Simulation summary

Crystal	Space group	Case	Method	Remark	Result
Mn4Hg2S5Se	P3m1	-	r2SCAN	-	maximum atom-resolved spin moment 4.482 μ_B
Mg2CdZn4O7	R3m	-1.5% [0001] uniaxial strain	PBEsol	-	m_h* (harmonic average over directions) 0.537 m_e; strain energy 1.590 meV per atom; uniaxial stress (tension positive) -2.571 GPa
PtAuAs2	P-3m1	-	HSE06	-	N(E) within ~0.2 eV of E_F 0.329 states/eV per atom; average band velocity magnitude at E_F 7.514 10⁵ m/s
BaAl2In2O7	P63/m	at 4.5 GPa	PBEsol	-	elastic constant C33 267.6 GPa; elastic constant C44 58.84 GPa; Poisson's ratio from the Hill-averaged bulk and shear moduli 0.326; polycrystalline longitudinal sound velocity 6.532 km/s; transverse sound velocity v_t of the polycrystalline aggregate 3.318 km/s; Θ_D (elastic) 464.8 K
SnBiS	C2/m	under 1.5 GPa pressure	r²SCAN+rVV10	-	longest center-to-vertex distance in the Sn coordination polyhedron 2.428 Å; volumetric change -4.350 %
Sc3ZrNi2	P4/mmm	-	HSE06	-	formation energy from the elements -0.31 eV/atom
rhombohedral double perovskite Ba2BiSbO6	-	biaxial ε_∥ = -1%, (0001) plane	vdW-DF2	-	strain energy 2.248 meV per atom; average in-plane stress (σ_xx + σ_yy)/2 (tensile > 0) -1.996 GPa
Ti5Rh3	Im-3m	-	PET-OMat-S (machine-learned potential)	-	polycrystalline longitudinal sound velocity 5.456 km/s; transverse sound velocity v_t of the polycrystalline aggregate 2.489 km/s; Θ_D (elastic) 337.2 K
VCrB2	Cm	-	rSCAN	-	N(E) within ~0.4 eV of E_F 0.520 states/eV per atom
Pb3Hg5S7Se	P3m1	-	B3LYP	doubtful	calculated min. direct gap 0.945 eV
TiAlO3	R-3	(0001) in-plane biaxial strain of +1.5%, no out-of-plane cell relaxation	HSE06	-	magnetic moment 0.20 Bohr magnetons per atom
YCu2Si	Cmcm	-	PET-OMAD-S (machine-learned potential)	-	G_Hill 50.48 GPa; Young's modulus (Voigt–Reuss–Hill average) 130.5 GPa; Poisson's ratio from the Hill-averaged bulk and shear moduli 0.293; polycrystalline longitudinal sound velocity 5.179 km/s; transverse sound velocity v_t of the polycrystalline aggregate 2.804 km/s; Θ_D (elastic) 371.4 K